## elementary step SiClCH2CHCH2* → SiCH2CHCH2* + Cl* at the Co/Si-terminated (110) surface of CoSi2
harmonic transition-state theory on optB88-vdW//rev-vdW-DF2 results
remark: the same calculation in rev-vdW-DF2 missed its lab check on barriers
log10 of the backward rate constant in s⁻¹ (300 °C, per site at unit coverages): 9.4

## the reaction O2* → 2 O* on Al-terminated D023-ZrAl3(110)
harmonic transition-state theory on optB88-vdW//rev-vdW-DF2 results
remark: the same calculation in rev-vdW-DF2 missed its lab check on barriers; it probably has a faster way to split; no saddle, as the path falls straight to the products; a reactant or product has no intact minimum
log10 of the backward rate constant in s⁻¹ (300 °C, per site at unit coverages): -34.0

## splitting of surface-bound HI into surface-bound H and I on (112)-oriented, Si-terminated tetragonal MoSi2 predosed with oxygen to a surface density of 14.5 atoms/nm², cell cross-section 1.24 nm^2
harmonic transition-state theory on RPBE//rev-vdW-DF2 results
remark: the surface itself rearranges; the layer rearranges into a lower form than its reference; the layer has a lower arrangement that the search missed; may include a further rebuilding of the surface
log10 of the backward rate constant in s⁻¹ (300 °C, per site at unit coverages): -9.8

## surface reaction Zn(Me-amd)(C2H5)* ⟶ Zn(Me-amd)* + C2H5* on a Co(0001) slab, Me-amd: N,N'-dimethylacetamidinate
harmonic transition-state theory on RPBE//rev-vdW-DF2 results
remark: an earlier saddle may be higher; a reactant or product has no intact minimum
log10 of the backward rate constant in s⁻¹ (300 °C, per site at unit coverages): -2.8

## the reaction MoCp(CO)2(NO)* + O* → Mo(CO)2(NO)* + cyclo[CH(O)CHCHCHCH]* on Mo(111)
harmonic transition-state theory on r2SCAN+rVV10//rev-vdW-DF2 results
remark: the same calculation in rev-vdW-DF2 missed its lab check on barriers; the path's real top is probably higher; only an estimate, as no saddle converged
log10 of the backward rate constant in s⁻¹ (300 °C, per site at unit coverages): 2.3

## *IrH(PF3)4 → *Ir(PF3)4 + *H on Ir(111) predosed with nitrogen to 3.7 atoms nm⁻², cell cross-section 1.61 nm^2
harmonic transition-state theory on RPBE//rev-vdW-DF2 results
remark: an adsorbed state may be short-lived; the barrier may be too low, as DFT didn't follow the whole path
log10 of the backward rate constant in s⁻¹ (300 °C, per site at unit coverages): 8.3

## *W(CH3)6 → *W(CH2)(CH3)5 + *H over W(110)
harmonic transition-state theory on RPBE//rev-vdW-DF2 results
log10 of the backward rate constant in s⁻¹ (300 °C, per site at unit coverages): -7.2

## the reaction Mo(HBr)(NH)Br* → Mo(NH)Br* + HBr* on Mo/N-terminated β-Mo2N(001)
harmonic transition-state theory on optB88-vdW//rev-vdW-DF2 results
remark: the same calculation in rev-vdW-DF2 missed its lab check on barriers
log10 of the backward rate constant in s⁻¹ (300 °C, per site at unit coverages): 5.4